Calculated properties

insertion reaction CuI + SiF2 → Cu(SiF2I) in the gas phase
functional: transition-state theory with Eckart tunneling on PW6B95-D3(BJ)//ωB97X-D3(BJ)
remark: the same calculation in ωB97M-V missed its lab check on rates; in ωB97M-V at 300 °C it's limited by collisions, so only an upper bound; part of the path wasn't followed, so the barrier may be higher; overstated, as the saddle lies below the reactants; may be far slower at low pressure
log₁₀[k∞(100 °C)/(cm³ molec⁻¹ s⁻¹)]: -9.5
log₁₀[k∞(200 °C)/(cm³ molec⁻¹ s⁻¹)]: -9.4
log₁₀[k∞(300 °C)/(cm³ molec⁻¹ s⁻¹)]: -9.4
log₁₀[k∞(400 °C)/(cm³ molec⁻¹ s⁻¹)]: -9.4

β-silicon nitride [P63/m], nearest-neighbor V_N–Ti_Si pair, on the N site with 3 Si neighbours at a mean 1.73 Å, net spin 0 μB at charge -1 and 1 μB at charge -2, in a metastable form at charge -2
functional: HSE06
remark: such barriers missed their lab check, and real ones can be far lower
classical activation energy for electron capture at charge -1, from the CC diagram: 0.36 eV
Marcus activation energy for electron capture by the defect in charge state -1: 0.36 eV

low quartz (silicon dioxide), nearest-neighbor Ge_Si–B_Si pair, net spin 1 μB at charge 0 and 0 μB at charge -1
functional: HISS
remark: the carrier changes its orbital on the way; such barriers missed their lab check, and real ones can be far lower
Marcus activation energy for electron capture by the defect in charge state 0: 2.34 eV
hole capture barrier from Marcus theory (initial charge state -1): 0.04 eV

hydroxylated α-Al2O3(0001), with 15.3 bridging OH per nm², ordered monolayer of the aminosilane C10H12F5NSi (O-H* + R-SiMe2(NMe2) → O-SiMe2R* + HNMe2, R = pentafluorophenyl)
functional: r2SCAN+rVV10 on rev-vdW-DF2 geometries
remark: not checked against measurements; a small difference, which magnifies errors
reaction energy per additional molecule as coverage goes from 2.04 to 2.56 nm⁻² (negative if favourable): 0.9 eV